Computed values

half-Heusler NiScSb (F-43m), under biaxial strain of +0.75% in the (001) plane
functional: PBEsol
energy relative to the unstrained cell: 1.445 meV/atom
mean in-plane stress, positive in tension: 1.769 GPa

zinc-blende boron nitride, under biaxial strain of -0.5% in the (001) plane
functional: non-SCC DFTB (tight binding)
energy relative to the unstrained cell: 0.699 meV/atom
mean in-plane stress, positive in tension: -3.570 GPa

rock-salt barium monoselenide, under biaxial strain of -1% in the (001) plane
functional: r2SCAN+D4
energy relative to the unstrained cell: 2.531 meV/atom
mean in-plane stress, positive in tension: -1.084 GPa

zinc-blende CdTe (F-43m), +1% biaxial strain in the (001) plane
functional: LDA
energy relative to the unstrained cell: 0.817 meV/atom
mean in-plane stress, positive in tension: 0.437 GPa